Calculated properties

Crystal, Space group, Case, Theory, Remark, Result
InGaS2Te, Imm2, -, SevenNet-0 (machine-learned potential), -, volume 30.6 Å³/atom
PbSiGe2, No. 160, "neutral Pb-site vacancy (VPb), vs. pure elements, 28 atoms/cell", GGA-PBE, -, defect formation energy 0.32 eV
GaInNSb, No. 160, "(11-20)-oriented surface, thickness t = 9.7 Å", r2SCAN+D3(BJ), -, density of states within about 0.2 eV of the Fermi level 0.092 states/eV per atom
GeSb2S4, No. 160, "substitutional B impurity at the Ge site (BGe), 1 of 4 replaced", PET-OMat-S (machine-learned potential), doubtful: it includes the strain energy of another functional's geometry, substitution energy -0.01 eV